Calculated properties

Crystal	Space group	Functional	Net magnetic moment [μB/atom]
Zr₆FeAl₂	P6̄2m, No. 189	DFT-PBEsol	0.0
Bi₃GaS₆	Cmc2₁, No. 36	DFT (r2SCAN)	0.0
Pd₁₆AuSe₃₁	P1, No. 1	DFT (r2SCAN)	0.0
LuInO₃	Ibca, No. 73	hybrid DFT (HSE06)	0.0